1. Cd₃Tm [Cmcm], (001) surface, top layer Cd3Tm, then Cd3Tm: r2SCAN surface energy σ 0.93 J m⁻²
2. V₈MgO₂₀ [Pm]: r2SCAN+rVV10 net magnetic moment μ 0.07 Bohr magnetons per atom